Computed values

compound, space group, system, theory, remark, result
Al4GeO8, "C2/m, no. 12", "Cd at the Al position (Cd_{Al}) (6-fold site), site fraction 1/8", PBE+D3(BJ), "doubtful: the moment doesn't fit the electron count, so bands are partly filled on this k-mesh", net spin magnetisation per cell 0.506 μB; maximum local spin moment 0.135 μB
diamond-cubic germanium, -, -, LDA, doubtful, highest zone-center phonon frequency of the computed cell 267.7 1/cm
carbon (C), "R-3m, no. 166", "two-dimensional (2D) nanosheet, layer count 1", rev-vdW-DF2, -, cleavage energy Ecl 0.33 J m⁻²
PbGeSi14, "P-42m, no. 111", "neutral Si vacancy (V_{Si}) (site 3 of 5), pure-element reservoirs, 32-atom supercell", PBEsol, -, E_form 2.66 eV
ordered WGe0.5Si1.5, "Amm2, no. 38", "(010) surface, film 9.2 angstroms in thickness", PBE+rVV10L, doubtful: it includes the strain energy of another functional's geometry, surface energy per unit area 2.38 J m⁻²
AuSb2, Pa-3, "(001) surface, 6.8 Å film", r2SCAN+D4, "doubtful: the cells may differ in a second way, such as a distortion that only some of them made, so their differences needn't come from the stated change", work function φ 4.67 eV
HfTiV2O8, Immm, "N substituting for O (next to 1 Ti and 2 V), 12.5% N", r2SCAN, -, DOS within ~0.4 eV of EF 0.101 states/eV per atom; DOS spin polarization near EF 76.01 %; net spin magnetisation per cell 1 μB; maximum local spin moment 0.929 μB
C54 titanium digermanide, -, "(010) surface, film 10.7 angstroms in thickness", PET-OMat-S (machine-learned potential), -, surface energy per unit area 1.28 J m⁻²